Compound, Space group, System, Theory, Remark, Result
Cu₂P₂PbSr, P3̄m1, with the lattice vectors of SrPbCu₂As₂, DFT (LDA), -, density of states N(E) averaged over approximately EF ± 0.2 eV 0.205 states/eV per atom
Cu₂LaNi₃, Cmmm, -, SG4, -, density of states N(E) averaged over approximately EF ± 0.2 eV 0.594 states/eV per atom
Rh₃Y₂Zr, P3̄m1, -, DFT (LDA), -, density of states N(E) averaged over approximately EF ± 0.2 eV 0.658 states/eV per atom
La₂NiSi₂Zn, Pmm2, -, HISS, -, density of states N(E) averaged over approximately EF ± 0.2 eV 0.425 states/eV per atom
Ag₂PbSe₄Zn, I4̄2m, under 3 GPa pressure, optPBE-vdW, -, density of states N(E) averaged over approximately EF ± 0.2 eV 0.355 states/eV per atom
CHfNTi, Pmma, -, OFR2, -, density of states N(E) averaged over approximately EF ± 0.2 eV 0.423 states/eV per atom
AlMgPt₂, P4/mmm, -, r2SCAN+rVV10, -, "density of states N(E) averaged over approximately EF ± 0.2 eV 0.256 states/eV per atom; avg. Fermi velocity vF 7.751 10⁵ m/s; isotropically averaged Drude plasma energy 6.542 eV; ħω_p,ab 6.106 eV; intraband plasma frequency ωp (E ∥ c) 7.335 eV; direction-averaged ρλ 13.32 10⁻¹⁶ Ω m²"
N₂ScZr, P4/mmm, under uniaxial strain of -1% in the [110] direction, optPBE-vdW, -, density of states N(E) averaged over approximately EF ± 0.2 eV 0.229 states/eV per atom; avg. Fermi velocity vF 8.476 10⁵ m/s; strain energy 1.754 meV/atom; axial stress under uniaxial loading (tensile positive) -4.601 GPa
Ga₂ScZr₃, P4̄m2, -, AM05, -, density of states N(E) averaged over approximately EF ± 0.2 eV 0.857 states/eV per atom
GeYZn₂, P4/mmm, (001) in-plane biaxial strain of +0.8%, MN12-SX, -, density of states N(E) averaged over approximately EF ± 0.2 eV 0.260 states/eV per atom; avg. Fermi velocity vF 10.55 10⁵ m/s
NiSe₂, P3̄m1, (0001) in-plane biaxial strain of +1.2%, r2SCAN+D3(BJ), -, density of states N(E) averaged over approximately EF ± 0.2 eV 0.444 states/eV per atom; avg. Fermi velocity vF 4.937 10⁵ m/s; strain energy 3.166 meV/atom; mean in-plane normal stress in the tension-positive convention 2.280 GPa
InOSr₃, Pm3̄m, -, HSE12s+SOC, -, density of states N(E) averaged over approximately EF ± 0.2 eV 0.711 states/eV per atom
Au₂Ge₂ScY, P3m1, -, AM05, -, density of states N(E) averaged over approximately EF ± 0.2 eV 0.279 states/eV per atom
Ta2W2MoN5, P3m1, +0.8% uniaxial strain along [0001], DFT-PBEsol, -, density of states N(E) averaged over approximately EF ± 0.2 eV 0.413 states/eV per atom; strain energy 1.154 meV/atom; axial stress under uniaxial loading (tensile positive) 4.638 GPa
C₃GeSi₄, P4̄3m, under 8 GPa pressure, TASK, -, density of states N(E) averaged over approximately EF ± 0.2 eV 0.122 states/eV per atom
Ga5N3PAs, Imm2, -, rev-vdW-DF2, -, density of states N(E) averaged over approximately EF ± 0.2 eV 0.072 states/eV per atom
CoZr₃, Cmcm, applied [010]–[001] shear of +2.25%, r2SCAN+SOC, -, density of states N(E) averaged over approximately EF ± 0.2 eV 1.167 states/eV per atom
Ca2PdZn2, Immm, -, DFT-PBEsol, -, density of states N(E) averaged over approximately EF ± 0.2 eV 0.575 states/eV per atom; G_VRH 23.26 GPa; VRH Young's modulus 61.06 GPa; isotropically averaged Drude plasma energy 4.646 eV; direction-averaged ρλ 13.45 10⁻¹⁶ Ω m²; polycrystalline Poisson's ratio ν (Hill average) 0.313
CaCoCu2, R3m, -, DFT (r2SCAN), -, density of states N(E) averaged over approximately EF ± 0.2 eV 0.563 states/eV per atom; avg. Fermi velocity vF 4.412 10⁵ m/s; spin polarization around the Fermi energy -31.05 %; maximum local spin moment 1.836 μB
bcc Mo, -, "under uniaxial strain of +3% in the [001] direction, other dimensions fixed", HSE12s, -, density of states N(E) averaged over approximately EF ± 0.2 eV 0.459 states/eV per atom; avg. Fermi velocity vF 9.215 10⁵ m/s
BaF₆W, Fm3̄m, -, DFT (LDA), "doubtful: the average over energy may be far from the value at the Fermi level itself, and can even change the other way", density of states N(E) averaged over approximately EF ± 0.2 eV 1.901 states/eV per atom
ordered Hf₀.₅Ti₀.₅Nb₄, Cmmm, (010) in-plane biaxial strain of +4.5%, DFT (r2SCAN), -, density of states N(E) averaged over approximately EF ± 0.2 eV 1.368 states/eV per atom
As₂In₃N, P3m1, (101̄0) in-plane biaxial strain of +1%, MS0, -, density of states N(E) averaged over approximately EF ± 0.2 eV 0.115 states/eV per atom; strain energy 0.991 meV/atom; mean in-plane normal stress in the tension-positive convention 0.951 GPa
CaTiIr2Ge, I-4m2, -, optPBE-vdW, -, density of states N(E) averaged over approximately EF ± 0.2 eV 0.705 states/eV per atom
GePd₆Si₂, P6̄, -, rSCAN, -, density of states N(E) averaged over approximately EF ± 0.2 eV 0.205 states/eV per atom
Al₄Ca₃Zn₂, P6̄2m, -, SCAN+rVV10, doubtful, density of states N(E) averaged over approximately EF ± 0.2 eV 0.414 states/eV per atom
BaPtSiZn₂, I4mm, -, HSEsol, -, density of states N(E) averaged over approximately EF ± 0.2 eV 0.344 states/eV per atom
ordered Ba₁.₅Sr₀.₅ZnBiSb, Pm, -, DFT (r2SCAN), -, density of states N(E) averaged over approximately EF ± 0.2 eV 0.055 states/eV per atom
MoScV₄, F4̄3m, with the lattice vectors of ScMoCr₄, DFT (r2SCAN), -, density of states N(E) averaged over approximately EF ± 0.2 eV 1.653 states/eV per atom
Ta4W2Mo3, P-3m1, -, WC, -, density of states N(E) averaged over approximately EF ± 0.2 eV 0.587 states/eV per atom
CNbRuTa, P6̄m2, -, DFT-PBEsol, -, density of states N(E) averaged over approximately EF ± 0.2 eV 0.590 states/eV per atom; G_VRH 99.01 GPa; VRH Young's modulus 264.5 GPa; elastic modulus C11 424.7 GPa; elastic modulus C12 193.6 GPa; elastic modulus C13 171.3 GPa
MoNb₄, I4/m, -, OFR2, -, density of states N(E) averaged over approximately EF ± 0.2 eV 1.148 states/eV per atom